Computed values

r²SCAN+rVV10 run on vanadium monoantimonide (Pmma, #51) finished: calculated band gap in the presence of spin-orbit coupling = 0.00 eV
r2SCAN run on LiPtIO6 (P-31c, #163) finished: energy above hull (E_hull) = 19 meV atom⁻¹, cohesive energy = 3.59 eV/atom, mass density = 6.68 g/cm^3, energy of formation including the spin-orbit interaction = -0.749 eV/atom